Simulation summary

| formula | space group | case | theory | remark | result |
|---|---|---|---|---|---|
| SnLi<sub>2</sub>N<sub>2</sub> (11-20) | P-3m1 | 4.9 Å thick film | PBEsol | - | theoretical electronic band gap 0.5 eV |
| NbTi<sub>2</sub>N<sub>3</sub> (001) | I4/mmm | 12.8 Å thick film | PBEsol | - | work function φ 3.3 eV |
| SnMgCTe (11-20) | R3m | 7.8 Å thick film | PBE | - | conduction band minimum below the vacuum level 4.3 eV |
| BiSeCl | Pnma | (001) surface, 7.5 Å film | HSE06@PBE | - | theoretical electronic band gap 2.5 eV |
| PtNi2CuAl6 | P3m1 | Si substituting for Al (next to 6 Ni), 1 in 18 | r²SCAN+rVV10 | - | energy of substitution 0.5 eV |
| VTiO<sub>4</sub> | P-42<sub>1</sub>m | neutral O vacancy (Vac<sub>O</sub>) (next to 2 Ti and 1 V), 24-atom host supercell | PBEsol | - | N(E) within ~0.4 eV of E<sub>F</sub> 0.400 states/eV per atom; spin polarization ratio near the Fermi energy 77.13 %; total spin moment m<sub>s</sub> of the cell 5.995 μB; highest spin moment of any atom 1.362 μB |
| FeKSe<sub>2</sub> (001) | C2/c | 5.2 Å thick film | LDA | not the ground state; doubtful | work function φ 4.8 eV |
| Ga2AlAs3 | Pm | - | PBE+D3 | - | electron effective mass m* 0.06 mₑ |